Relaxed structures from a DFT study of O on B's site beside O on N's site in free-standing monolayer h-BN

They can include metastable forms and reference structures, such as a clean host or a free molecule. Learned potentials proposed many of the starting structures, and made any amorphous part.

A slab (B80N80O2, charge +2), relaxed in r2SCAN+rVV10:
162
Lattice="22.4948 0 0 -11.2474 19.4811 0 0 0 16" pbc="T T F"
O 0.001 1.642 7.291
B -1.203 2.234 7.604
B 1.204 2.234 7.605
N -1.245 3.66 7.689
N 1.246 3.66 7.69
B 0 4.386 7.691
N 3.724 3.61 7.847
N 18.772 3.61 7.846
B -2.495 4.363 7.793
B 2.496 4.363 7.794
N -2.497 5.799 7.827
N 0 5.815 7.764
N 2.498 5.799 7.828
B -1.253 6.527 7.815
B 1.254 6.527 7.815
N 2.404 1.45 7.865
N 20.092 1.45 7.863
B 3.692 2.168 7.892
B 18.804 2.168 7.89
N 6.228 3.603 7.925
N 8.736 3.601 7.95
N 13.759 3.601 7.949
N 16.268 3.603 7.923
B 4.982 4.329 7.887
B 7.485 4.321 7.935
B 12.504 4.319 7.949
B 15.011 4.321 7.933
B 17.513 4.329 7.885
N 4.99 5.772 7.89
N 7.49 5.764 7.931
N 9.995 5.76 7.948
N 12.501 5.76 7.948
N 15.005 5.764 7.93
N 17.506 5.772 7.888
B -3.748 6.508 7.872
B 3.749 6.508 7.873
B 6.242 6.49 7.919
B 8.744 6.482 7.946
B 13.752 6.482 7.945
B 16.254 6.49 7.918
N 6.245 7.933 7.937
N 16.251 7.933 7.937
N -3.748 7.95 7.9
N -1.25 7.964 7.863
N 1.251 7.964 7.864
N 3.749 7.95 7.9
B -5 8.664 7.933
B -2.501 8.679 7.899
B 0 8.682 7.88
B 2.502 8.679 7.899
B 5 8.664 7.933
N -2.501 10.119 7.934
N 0 10.123 7.92
N 2.501 10.119 7.934
B -1.252 10.842 7.941
B 1.253 10.842 7.941
B 4.945 0.004 8.008
B 7.468 0.001 7.996
B 9.987 0.003 7.992
B 12.508 0.003 7.991
B 15.028 0.001 7.994
B 17.551 0.004 8.006
N 4.943 1.444 7.962
N 7.469 1.443 7.974
N 9.989 1.443 7.976
N 12.507 1.443 7.975
N 15.027 1.443 7.972
N 17.552 1.444 7.96
B 6.213 2.164 7.954
B 8.732 2.16 7.966
B 11.248 2.157 7.968
B 13.763 2.16 7.964
B 16.282 2.164 7.952
N 11.248 3.6 7.955
B 9.992 4.319 7.95
B 11.248 6.478 7.954
N 8.745 7.924 7.961
N 11.248 7.921 7.97
N 13.751 7.924 7.961
B 7.496 8.647 7.963
B 9.995 8.64 7.981
B 12.5 8.64 7.981
B 15 8.647 7.963
N -4.998 10.106 7.962
N 4.999 10.106 7.962
N 7.496 10.09 7.992
N 9.996 10.082 8.015
N 12.499 10.082 8.015
N 15 10.09 7.992
B -6.248 10.819 7.993
B -3.752 10.833 7.962
B 3.752 10.833 7.962
B 6.248 10.819 7.993
B 8.747 10.803 8.023
B 11.248 10.795 8.04
B 13.749 10.803 8.024
N -6.249 12.263 8.025
N -3.752 12.278 7.99
N -1.251 12.284 7.97
N 1.252 12.284 7.97
N 3.753 12.278 7.989
N 6.25 12.263 8.024
B -5.005 12.994 8.018
B -2.503 13.002 7.989
B 0 13.003 7.979
B 2.503 13.002 7.989
B 5.005 12.994 8.017
N -5.009 14.439 8.037
N -2.507 14.446 8.008
N 0 14.447 7.997
N 2.507 14.446 8.007
N 5.01 14.439 8.036
B -3.76 15.161 8.025
B -1.255 15.166 8.005
B 1.255 15.166 8.005
B 3.761 15.161 8.024
N -3.769 16.607 8.028
N -1.256 16.608 8.01
N 1.257 16.608 8.009
N 3.769 16.607 8.026
B -5.024 17.326 8.04
B -2.511 17.326 8.013
B 0 17.324 8.006
B 2.512 17.326 8.012
B 5.024 17.326 8.038
N -5.044 18.768 8.014
N -2.52 18.767 8.002
N 0 18.767 7.998
N 2.521 18.767 8.001
N 5.045 18.768 8.012
B 2.415 0.03 8.079
B 20.081 0.029 8.078
N 8.746 12.245 8.064
N 11.248 12.239 8.093
N 13.75 12.245 8.065
B 7.5 12.972 8.061
B 9.994 12.951 8.109
B 12.502 12.951 8.11
B 14.996 12.972 8.062
N -7.503 14.418 8.09
N 7.503 14.418 8.088
B 8.752 15.12 8.139
B 13.744 15.12 8.14
B -6.26 15.152 8.069
B 6.261 15.152 8.067
N -6.277 16.603 8.076
N 6.278 16.603 8.074
B -7.529 17.315 8.11
B 7.53 17.315 8.107
N -7.58 18.768 8.074
N 7.581 18.768 8.072
N 9.996 14.393 8.171
N 12.5 14.393 8.172
B 11.248 15.084 8.23
N -8.762 16.569 8.155
N 8.763 16.569 8.153
N 11.248 16.525 8.326
B 10.014 17.233 8.266
B 12.481 17.233 8.267
N -10.048 18.678 8.307
N 10.048 18.678 8.306
O 11.248 19.284 8.709

A slab (B80N80O2, charge +2, net moment 2 μB), relaxed in r2SCAN+rVV10:
162
Lattice="22.4948 0 0 -11.2474 19.4811 0 0 0 16" pbc="T T F"
O 0.001 1.645 7.305
B -1.203 2.237 7.62
B 1.204 2.237 7.62
N -1.246 3.662 7.698
N 1.247 3.662 7.699
B 0 4.389 7.697
B -2.496 4.363 7.807
B 2.497 4.363 7.807
N -2.497 5.799 7.839
N 0 5.816 7.768
N 2.498 5.799 7.84
B -1.251 6.528 7.822
B 1.252 6.527 7.823
N 2.403 1.45 7.893
N 20.093 1.45 7.892
B 3.695 2.17 7.919
B 18.801 2.17 7.919
N 3.724 3.609 7.867
N 18.772 3.609 7.866
B 4.982 4.328 7.914
B 17.514 4.328 7.913
N 4.989 5.772 7.917
N 17.506 5.772 7.916
B -3.748 6.511 7.893
B 3.749 6.511 7.894
N -3.748 7.95 7.924
N -1.25 7.965 7.875
N 1.251 7.965 7.876
N 3.749 7.95 7.925
B -2.503 8.678 7.919
B 0 8.686 7.895
B 2.503 8.678 7.92
N 0 10.124 7.943
B 7.469 0.004 8.044
B 9.99 0.001 8.041
B 12.506 0.001 8.041
B 15.027 0.004 8.043
N 4.944 1.444 7.999
N 7.469 1.443 8.017
N 9.989 1.442 8.023
N 12.507 1.442 8.023
N 15.027 1.443 8.017
N 17.552 1.444 7.998
B 6.216 2.162 7.991
B 8.731 2.159 8.011
B 11.248 2.16 8.016
B 13.765 2.159 8.01
B 16.28 2.162 7.991
N 6.227 3.603 7.959
N 8.737 3.6 7.994
N 11.248 3.599 8.003
N 13.759 3.6 7.993
N 16.268 3.603 7.958
B 7.485 4.322 7.974
B 9.995 4.317 7.997
B 12.501 4.317 7.997
B 15.011 4.322 7.973
N 7.49 5.763 7.972
N 9.995 5.759 7.997
N 12.501 5.759 7.997
N 15.006 5.763 7.971
B 6.244 6.488 7.955
B 8.742 6.479 7.993
B 11.248 6.479 8.005
B 13.754 6.479 7.992
B 16.252 6.488 7.954
N 6.244 7.932 7.975
N 8.744 7.922 8.011
N 11.248 7.919 8.024
N 13.751 7.922 8.01
N 16.251 7.932 7.974
B 7.495 8.648 8.009
B 9.998 8.637 8.034
B 12.498 8.637 8.034
B 15 8.648 8.008
B -4.997 8.663 7.965
B 4.998 8.663 7.967
N -4.998 10.106 7.999
N -2.501 10.12 7.961
N 2.501 10.12 7.962
N 4.999 10.106 8
N 7.496 10.089 8.04
N 15 10.089 8.039
B -3.752 10.836 7.997
B -1.249 10.842 7.969
B 1.25 10.842 7.97
B 3.753 10.836 7.998
B 6.251 10.818 8.038
B 16.245 10.818 8.037
N -3.753 12.278 8.03
N -1.251 12.285 8.006
N 1.252 12.285 8.007
N 3.754 12.278 8.032
B -2.505 13.002 8.031
B 0 13.007 8.019
B 2.506 13.002 8.031
N 0 14.448 8.043
N 0 18.767 8.048
B 2.424 0.034 8.12
B 4.947 0.006 8.055
B 17.549 0.006 8.055
B 20.071 0.034 8.12
N 9.997 10.08 8.069
N 12.499 10.08 8.068
B 8.745 10.8 8.076
B 11.248 10.794 8.094
B 13.751 10.8 8.075
N 8.745 12.242 8.117
N 11.248 12.236 8.144
N 13.75 12.242 8.116
N -6.249 12.262 8.071
N 6.25 12.262 8.072
B -5.003 12.992 8.064
B 5.003 12.992 8.065
B 7.5 12.971 8.112
B 14.996 12.971 8.111
N -7.503 14.417 8.141
N -5.01 14.439 8.087
N -2.506 14.446 8.054
N 2.507 14.446 8.055
N 5.011 14.439 8.088
N 7.504 14.417 8.142
B -6.261 15.152 8.12
B -3.76 15.164 8.075
B -1.252 15.165 8.053
B 1.253 15.165 8.053
B 3.761 15.164 8.075
B 6.262 15.152 8.121
N -6.277 16.604 8.128
N -3.769 16.608 8.079
N -1.256 16.608 8.06
N 1.257 16.608 8.06
N 3.77 16.608 8.08
N 6.278 16.604 8.129
B -5.021 17.325 8.092
B -2.513 17.325 8.064
B 0 17.327 8.056
B 2.514 17.325 8.064
B 5.022 17.325 8.092
N -7.58 18.769 8.124
N -5.044 18.768 8.064
N -2.52 18.767 8.052
N 2.52 18.767 8.052
N 5.045 18.768 8.064
N 7.581 18.769 8.124
B 9.996 12.946 8.16
B 12.5 12.946 8.159
N 9.996 14.39 8.217
N 12.5 14.39 8.216
B 8.751 15.116 8.188
B 13.745 15.116 8.188
N -8.762 16.568 8.2
N 8.763 16.568 8.2
B -7.527 17.316 8.159
B 7.528 17.316 8.16
B 11.248 15.076 8.268
B 10.016 17.222 8.298
B 12.48 17.222 8.298
N -10.051 18.674 8.346
N 10.052 18.674 8.346
N 11.248 16.521 8.352
O 11.248 19.288 8.695

A slab (B80N80O2, charge +1, net moment 1 μB), relaxed in r2SCAN+rVV10:
162
Lattice="22.4948 0 0 -11.2474 19.4811 0 0 0 16" pbc="T T F"
O 0.001 1.648 7.304
B -1.203 2.24 7.628
B 1.204 2.24 7.628
N -1.245 3.662 7.722
N 1.246 3.662 7.722
B 0.001 4.39 7.726
B -2.496 4.365 7.832
B 2.497 4.365 7.833
N 0.001 5.816 7.806
N 2.404 1.451 7.888
N 20.092 1.45 7.888
B 3.696 2.171 7.922
B 18.801 2.171 7.922
N 3.724 3.61 7.883
N 18.772 3.61 7.882
B 4.984 4.33 7.931
B 17.512 4.33 7.93
N -2.497 5.798 7.872
N 2.498 5.798 7.873
N 4.99 5.772 7.94
N 17.506 5.772 7.939
B -3.749 6.51 7.922
B -1.252 6.529 7.86
B 1.253 6.529 7.861
B 3.75 6.51 7.923
N -1.25 7.964 7.913
N 1.251 7.964 7.914
B -2.502 8.679 7.95
B 0.001 8.685 7.93
B 4.948 0.006 8.038
B 7.471 0.003 8.03
B 9.989 0.003 8.03
B 12.507 0.003 8.03
B 15.026 0.003 8.03
B 17.548 0.006 8.038
N 4.944 1.444 7.994
N 7.469 1.443 8.012
N 9.989 1.443 8.018
N 12.507 1.443 8.018
N 15.027 1.443 8.012
N 17.552 1.444 7.993
B 6.216 2.164 7.992
B 8.733 2.16 8.009
B 11.248 2.159 8.014
B 13.763 2.16 8.009
B 16.28 2.164 7.991
N 6.228 3.602 7.969
N 8.737 3.6 7.999
N 11.248 3.6 8.006
N 13.759 3.6 7.999
N 16.268 3.602 7.968
B 7.487 4.322 7.984
B 9.994 4.319 8.003
B 12.502 4.319 8.002
B 15.009 4.322 7.983
N 7.49 5.763 7.984
N 9.995 5.759 8.003
N 12.501 5.759 8.003
N 15.006 5.763 7.983
B 6.243 6.489 7.972
B 8.744 6.48 8
B 11.248 6.477 8.009
B 13.752 6.48 7.999
B 16.253 6.489 7.97
N -3.748 7.95 7.952
N 3.749 7.95 7.953
N 6.245 7.931 7.989
N 8.745 7.922 8.013
N 11.248 7.919 8.021
N 13.751 7.922 8.012
N 16.251 7.931 7.988
B 7.496 8.646 8.012
B 9.997 8.637 8.028
B 12.499 8.637 8.028
B 15 8.646 8.011
B -4.999 8.663 7.983
B 2.503 8.679 7.95
B 5 8.663 7.984
N -4.998 10.105 8.007
N -2.501 10.119 7.983
N 0.001 10.124 7.97
N 2.502 10.119 7.984
N 5 10.105 8.009
N 7.496 10.089 8.033
N 15 10.089 8.032
B -3.751 10.834 8.007
B -1.251 10.842 7.989
B 1.252 10.842 7.99
B 3.753 10.834 8.008
B 6.249 10.817 8.033
B 16.247 10.817 8.032
N -3.753 12.278 8.03
N -1.251 12.285 8.015
N 1.252 12.284 8.016
N 3.754 12.278 8.031
B -2.503 13.002 8.03
B 0.001 13.004 8.023
B 2.504 13.002 8.031
N -2.507 14.446 8.044
N 0.001 14.448 8.037
N 2.508 14.446 8.045
B -1.253 15.166 8.043
B 1.254 15.166 8.043
N -1.256 16.609 8.045
N 1.257 16.609 8.045
B -2.511 17.326 8.046
B 0.001 17.326 8.042
B 2.512 17.326 8.047
N -5.044 18.768 8.045
N -2.52 18.768 8.037
N 0.001 18.767 8.035
N 2.521 18.768 8.037
N 5.045 18.768 8.045
B 2.423 0.032 8.101
B 20.073 0.032 8.101
N 9.997 10.08 8.052
N 12.499 10.08 8.052
B 8.746 10.799 8.057
B 11.248 10.792 8.071
B 13.75 10.799 8.056
N 8.746 12.243 8.086
N 11.248 12.237 8.109
N 13.75 12.243 8.086
N -6.25 12.262 8.055
N 6.251 12.262 8.056
B 9.995 12.946 8.122
B 12.501 12.946 8.122
B -5.003 12.992 8.05
B 5.005 12.992 8.052
B 7.5 12.97 8.084
B 14.997 12.97 8.083
N -7.503 14.417 8.105
N -5.01 14.439 8.065
N 5.011 14.439 8.066
N 7.504 14.417 8.106
B 8.751 15.116 8.147
B 13.745 15.116 8.147
B -6.259 15.151 8.09
B -3.759 15.162 8.057
B 3.76 15.162 8.058
B 6.261 15.151 8.091
N -6.277 16.604 8.097
N -3.769 16.608 8.058
N 3.77 16.608 8.059
N 6.279 16.604 8.098
B -7.526 17.315 8.126
B -5.021 17.325 8.068
B 5.022 17.325 8.068
B 7.527 17.315 8.127
N -7.58 18.769 8.099
N 7.581 18.769 8.099
N 9.996 14.391 8.174
N 12.5 14.391 8.173
B 11.248 15.077 8.226
N -8.763 16.568 8.159
N 8.764 16.568 8.16
N 11.248 16.521 8.318
B 10.016 17.225 8.266
B 12.48 17.225 8.265
N -10.05 18.674 8.32
N 10.051 18.674 8.32
O 11.248 19.281 8.696

A slab (B80N80O2), relaxed in r2SCAN+rVV10:
162
Lattice="22.4948 0 0 -11.2474 19.4811 0 0 0 16" pbc="T T F"
O -0.001 1.619 7.217
B -1.203 2.221 7.503
B 1.202 2.221 7.498
N -1.244 3.656 7.573
N 1.244 3.656 7.564
B 0 4.38 7.57
N 0 5.813 7.636
N 2.409 1.451 7.73
N 20.086 1.451 7.737
B 3.689 2.161 7.749
N 3.724 3.609 7.706
N 18.772 3.609 7.729
B -2.492 4.357 7.677
B 2.493 4.357 7.658
N -2.497 5.797 7.715
N 2.497 5.797 7.69
B -1.251 6.524 7.699
B 1.252 6.524 7.685
B 3.748 6.507 7.742
N 1.251 7.963 7.741
B 17.56 -0.002 7.845
N 4.945 1.442 7.809
N 7.469 1.441 7.837
N 15.027 1.441 7.849
N 17.55 1.442 7.822
B 6.211 2.157 7.812
B 8.73 2.157 7.847
B 16.285 2.158 7.83
B 18.806 2.162 7.764
N 6.227 3.601 7.794
N 8.736 3.599 7.844
N 16.268 3.601 7.821
B 4.98 4.325 7.753
B 7.484 4.319 7.82
B 15.012 4.319 7.848
B 17.516 4.326 7.783
N 4.99 5.771 7.76
N 7.49 5.762 7.825
N 17.507 5.771 7.8
B -3.747 6.507 7.779
B 6.242 6.488 7.803
B 16.254 6.488 7.846
N -3.748 7.948 7.819
N 3.749 7.949 7.775
N 6.245 7.932 7.825
N -1.25 7.962 7.758
B -2.501 8.676 7.813
B 0.001 8.682 7.773
B 2.502 8.677 7.779
B 5 8.663 7.816
N 0.001 10.122 7.826
N 2.502 10.118 7.824
N 5 10.105 7.847
B 1.252 10.84 7.841
B 3.753 10.834 7.849
B -6.312 19.479 7.843
B 2.391 0.015 7.928
B 7.465 -0.001 7.852
B 9.987 -0.001 7.868
B 12.508 -0.001 7.869
B 15.03 -0.001 7.855
B 20.104 0.015 7.929
N 9.988 1.44 7.861
N 12.507 1.441 7.865
B 11.248 2.157 7.865
B 13.765 2.157 7.858
N 11.248 3.598 7.868
N 13.759 3.599 7.862
B 9.993 4.317 7.86
B 12.503 4.317 7.871
N 9.995 5.759 7.869
N 12.501 5.759 7.883
N 15.006 5.762 7.86
B 8.743 6.48 7.857
B 11.248 6.478 7.888
B 13.753 6.48 7.885
N 8.745 7.923 7.876
N 11.248 7.92 7.91
N 13.751 7.923 7.909
N 16.251 7.931 7.876
B 7.497 8.648 7.864
B 9.997 8.641 7.91
B 12.499 8.641 7.928
B 15 8.648 7.91
B -4.998 8.662 7.867
N -4.998 10.104 7.903
N -2.5 10.117 7.859
N 7.497 10.091 7.891
N 9.997 10.083 7.943
N 14.999 10.09 7.94
B -3.751 10.833 7.896
B -1.25 10.84 7.86
B 6.251 10.82 7.882
B 8.748 10.806 7.935
B 16.246 10.819 7.935
N -3.752 12.276 7.92
N -1.251 12.282 7.892
N 1.252 12.282 7.874
N 3.754 12.276 7.875
N 6.251 12.263 7.905
B -5.004 12.993 7.939
B -2.503 13 7.91
B 0.001 13.003 7.889
B 2.505 13.001 7.88
B 5.006 12.993 7.893
B 7.502 12.976 7.947
N -5.009 14.437 7.937
N -2.506 14.443 7.913
N 0.001 14.445 7.899
N 2.507 14.443 7.889
N 5.011 14.437 7.899
B -3.76 15.161 7.916
B -1.253 15.164 7.902
B 1.255 15.164 7.891
B 3.761 15.161 7.888
B 6.264 15.155 7.922
N -6.276 16.6 7.929
N -3.768 16.604 7.897
N -1.256 16.606 7.893
N 1.257 16.606 7.886
N 3.769 16.605 7.879
N 6.277 16.601 7.908
B -5.026 17.322 7.892
B -2.513 17.323 7.885
B 0 17.323 7.884
B 2.514 17.323 7.876
B 5.027 17.322 7.878
B 7.535 17.318 7.942
N -7.58 18.764 7.891
N -5.045 18.764 7.856
N -2.52 18.765 7.868
N 0 18.765 7.875
N 2.521 18.765 7.867
N 5.045 18.765 7.854
N 7.58 18.764 7.888
N 12.499 10.082 7.962
B 11.248 10.8 7.98
B 13.748 10.806 7.97
N 8.748 12.247 7.971
N 11.248 12.24 8.033
N 13.749 12.247 8.004
N -6.25 12.262 7.956
B 9.998 12.96 8.035
B 14.994 12.976 7.988
N -7.504 14.419 7.994
N 7.505 14.419 7.961
B 8.756 15.128 8.03
B -6.263 15.155 7.954
N -8.764 16.57 8.039
N 8.765 16.57 8.025
B -7.534 17.318 7.954
B 12.498 12.96 8.051
N 9.997 14.398 8.098
N 12.498 14.398 8.111
B 13.74 15.128 8.05
B 11.247 15.106 8.182
B 10.013 17.258 8.194
B 12.482 17.258 8.199
N -10.039 18.688 8.195
N 10.039 18.688 8.192
N 11.247 16.536 8.31
O 11.247 19.224 8.783

A slab (B80N80O2, charge +1, net moment 1 μB), relaxed in HSE06:
162
Lattice="22.4557 0 0 -11.2278 19.4472 0 0 0 16" pbc="T T F"
O 0.001 1.655 7.326
B -1.2 2.242 7.653
B 1.203 2.242 7.653
N -1.243 3.659 7.749
N 1.246 3.659 7.749
B 0.001 4.386 7.754
N 0.001 5.808 7.839
N 2.397 1.447 7.922
N 20.061 1.447 7.923
N 3.718 3.603 7.919
N 18.74 3.603 7.918
B -2.492 4.36 7.865
B 2.494 4.36 7.866
N -2.492 5.79 7.91
N 2.495 5.79 7.913
B -1.249 6.52 7.899
B 1.252 6.52 7.901
N 4.934 1.442 8.037
N 17.524 1.441 8.037
B 3.69 2.167 7.959
B 6.206 2.159 8.033
B 16.252 2.159 8.033
B 18.768 2.167 7.959
N 6.217 3.595 8.009
N 8.722 3.593 8.042
N 11.229 3.592 8.049
N 13.736 3.593 8.041
N 16.241 3.595 8.008
B 4.976 4.322 7.972
B 7.474 4.313 8.028
B 9.977 4.31 8.048
B 12.481 4.31 8.047
B 14.984 4.313 8.026
B 17.482 4.322 7.97
N 4.981 5.761 7.987
N 7.478 5.751 8.035
N 14.981 5.752 8.032
N 17.477 5.761 7.983
B -3.742 6.5 7.966
B 3.745 6.5 7.971
B 6.233 6.477 8.025
B 16.225 6.477 8.021
N -3.741 7.936 8.002
N 3.743 7.936 8.008
N 16.224 7.917 8.045
N -1.247 7.951 7.959
N 1.25 7.951 7.961
B -4.99 8.648 8.041
B 4.992 8.648 8.048
B -2.497 8.665 8.001
B 0.001 8.671 7.98
B 2.499 8.665 8.006
N -2.496 10.102 8.042
N 0.001 10.107 8.028
N 2.498 10.102 8.047
B -1.248 10.825 8.05
B 4.94 0.007 8.093
B 7.458 0.003 8.08
B 9.972 0.002 8.075
B 12.486 0.002 8.076
B 15 0.003 8.081
B 17.518 0.007 8.095
N 7.456 1.44 8.055
N 9.972 1.44 8.059
N 12.486 1.44 8.06
N 15.003 1.44 8.056
B 8.718 2.156 8.051
B 11.229 2.155 8.055
B 13.74 2.156 8.051
N 9.978 5.748 8.056
N 12.48 5.748 8.055
B 8.73 6.467 8.057
B 11.229 6.464 8.066
B 13.728 6.467 8.054
N 6.234 7.917 8.052
N 8.73 7.907 8.08
N 11.229 7.904 8.089
N 13.728 7.907 8.076
B 7.484 8.629 8.082
B 9.98 8.62 8.101
B 12.478 8.62 8.099
B 14.974 8.629 8.076
N -4.989 10.087 8.073
N 4.991 10.087 8.08
N 7.483 10.07 8.112
N 9.98 10.06 8.133
N 12.478 10.06 8.131
N 14.975 10.07 8.106
B -3.745 10.816 8.072
B 1.25 10.825 8.052
B 3.747 10.815 8.078
B 6.239 10.797 8.111
B 8.732 10.777 8.14
B 13.726 10.777 8.136
B 16.219 10.797 8.104
N -6.238 12.24 8.132
N 6.24 12.24 8.139
N -3.746 12.257 8.099
N -1.249 12.264 8.08
N 1.251 12.264 8.082
N 3.749 12.257 8.105
B -4.994 12.969 8.124
B -2.498 12.98 8.097
B 0.001 12.983 8.088
B 2.5 12.98 8.101
B 4.996 12.969 8.13
N -5.002 14.414 8.14
N -2.502 14.422 8.111
N 0.001 14.424 8.102
N 2.505 14.422 8.114
N 5.004 14.414 8.145
B -3.752 15.137 8.125
B -1.25 15.14 8.106
B 1.253 15.14 8.107
B 3.754 15.137 8.129
N -3.763 16.58 8.122
N -1.254 16.581 8.103
N 1.256 16.581 8.104
N 3.765 16.58 8.125
B -5.012 17.295 8.133
B -2.507 17.296 8.104
B 0.001 17.296 8.096
B 2.509 17.296 8.105
B 5.014 17.295 8.135
N -5.037 18.736 8.103
N -2.516 18.735 8.087
N 0.001 18.735 8.083
N 2.518 18.735 8.088
N 5.039 18.736 8.104
B 2.422 0.036 8.152
B 20.036 0.036 8.153
B 11.229 10.77 8.153
N 8.731 12.219 8.174
N 11.229 12.212 8.195
N 13.727 12.219 8.17
B 7.487 12.945 8.17
B 9.979 12.918 8.208
B 12.479 12.919 8.206
B 14.971 12.945 8.165
N -7.49 14.391 8.188
N 7.492 14.391 8.192
B -6.248 15.125 8.167
B 6.25 15.125 8.171
B 8.736 15.085 8.23
B 13.722 15.085 8.227
N -8.747 16.538 8.236
N 8.75 16.538 8.238
N -6.268 16.576 8.171
N 6.27 16.576 8.174
B -7.512 17.285 8.199
B 7.514 17.285 8.201
N -7.57 18.738 8.164
N 7.573 18.738 8.165
N 9.979 14.362 8.255
N 12.479 14.362 8.253
B 11.229 15.042 8.297
B 10 17.185 8.323
B 12.458 17.185 8.322
N 11.229 16.488 8.369
N -10.046 18.64 8.373
N 10.049 18.64 8.374
O 11.23 19.243 8.674

A slab (B80N80O2), relaxed in HSE06:
162
Lattice="22.4557 0 0 -11.2278 19.4472 0 0 0 16" pbc="T T F"
O 0 1.625 7.223
B -1.2 2.221 7.509
B 1.2 2.221 7.511
N -1.242 3.652 7.585
N 1.242 3.652 7.589
B 0 4.374 7.593
N 2.403 1.447 7.739
N 20.053 1.447 7.737
N 3.716 3.602 7.729
N 18.739 3.602 7.72
B -2.489 4.35 7.68
B 2.489 4.35 7.688
N -2.493 5.787 7.718
N 0 5.804 7.663
N 2.493 5.787 7.727
B -1.249 6.514 7.71
B 1.249 6.514 7.715
B 7.45 -0.001 7.823
B 9.969 -0.001 7.819
B 12.486 -0.001 7.818
B 15.005 -0.001 7.823
N 4.935 1.439 7.808
N 7.455 1.438 7.813
N 9.97 1.438 7.813
N 12.485 1.438 7.812
N 15.001 1.438 7.81
N 17.521 1.439 7.804
B 3.68 2.157 7.76
B 6.198 2.153 7.805
B 8.714 2.152 7.813
B 11.228 2.152 7.814
B 13.742 2.152 7.81
B 16.257 2.153 7.8
B 18.775 2.157 7.755
N 6.215 3.594 7.797
N 8.721 3.592 7.818
N 11.228 3.592 7.821
N 13.735 3.592 7.813
N 16.24 3.594 7.789
B 4.97 4.317 7.772
B 7.47 4.311 7.815
B 9.975 4.309 7.829
B 12.481 4.309 7.826
B 14.986 4.311 7.808
B 17.485 4.317 7.762
N 12.479 5.748 7.847
N 4.98 5.761 7.789
N 7.476 5.752 7.832
N 14.979 5.752 7.822
N 17.476 5.761 7.778
B -3.741 6.496 7.765
B 3.741 6.496 7.776
B 6.23 6.476 7.826
B 16.225 6.476 7.814
N -3.742 7.935 7.795
N -1.249 7.95 7.757
N 1.248 7.949 7.762
N 3.742 7.935 7.807
N 16.222 7.918 7.842
B -4.991 8.648 7.833
B 4.991 8.648 7.846
B -2.498 8.662 7.791
B 0 8.668 7.773
B 2.497 8.662 7.8
N -2.497 10.101 7.819
N 0 10.106 7.805
N 2.497 10.101 7.828
B -3.746 10.815 7.849
B -1.249 10.823 7.82
B 1.249 10.823 7.824
N -1.25 12.262 7.836
N 1.25 12.262 7.84
B 0 12.981 7.839
N 0 14.421 7.842
B -1.252 15.138 7.844
B 1.252 15.138 7.846
N -1.255 16.578 7.837
N 1.255 16.578 7.838
B -2.51 17.293 7.838
B 0 17.293 7.831
B 2.51 17.293 7.84
N -5.038 18.732 7.838
N -2.517 18.732 7.825
N 0 18.732 7.821
N 2.517 18.732 7.825
N 5.038 18.732 7.839
B -6.304 19.444 7.838
B 6.305 19.444 7.838
B 2.381 0.013 7.937
B 20.075 0.013 7.937
N 9.977 5.748 7.851
B 8.727 6.469 7.858
B 11.228 6.466 7.867
B 13.728 6.469 7.851
N 6.234 7.918 7.855
N 8.729 7.909 7.891
N 11.228 7.906 7.904
N 13.726 7.909 7.883
B 7.483 8.633 7.891
B 9.979 8.625 7.921
B 12.477 8.625 7.918
B 14.973 8.633 7.881
N -4.991 10.088 7.86
N 4.991 10.088 7.873
N 7.483 10.073 7.926
N 14.972 10.073 7.916
B 3.746 10.815 7.859
B 6.239 10.801 7.913
B 16.216 10.801 7.901
N -6.24 12.241 7.925
N 6.24 12.241 7.936
N -3.747 12.256 7.865
N 3.747 12.256 7.875
B -4.997 12.971 7.897
B -2.5 12.979 7.852
B 2.5 12.979 7.858
B 4.997 12.971 7.907
N -5.002 14.413 7.9
N -2.503 14.419 7.854
N 2.503 14.419 7.86
N 5.002 14.413 7.908
B -6.253 15.129 7.937
B -3.755 15.136 7.87
B 3.755 15.136 7.876
B 6.253 15.129 7.943
N -6.267 16.572 7.917
N -3.763 16.576 7.857
N 3.763 16.576 7.861
N 6.267 16.572 7.922
B -5.019 17.292 7.868
B 5.019 17.292 7.872
N -7.571 18.732 7.894
N 7.571 18.732 7.896
N 9.979 10.064 7.969
N 12.477 10.064 7.965
B 8.732 10.786 7.97
B 11.228 10.781 8
B 13.724 10.786 7.963
N 8.731 12.225 8.013
N 13.724 12.225 8.006
B 7.488 12.953 7.985
B 14.967 12.953 7.977
N -7.492 14.394 7.991
N 7.492 14.394 7.997
B -7.523 17.288 7.957
B 7.523 17.288 7.96
N 11.228 12.218 8.063
B 9.98 12.936 8.073
B 12.476 12.936 8.07
N 9.979 14.372 8.137
N 12.476 14.372 8.134
B 8.74 15.101 8.066
B 13.715 15.101 8.062
N -8.749 16.541 8.052
N 8.75 16.541 8.055
B 11.228 15.078 8.211
B 9.997 17.228 8.214
B 12.459 17.228 8.213
N -10.032 18.657 8.208
N 10.033 18.657 8.208
N 11.228 16.506 8.329
O 11.228 19.186 8.777
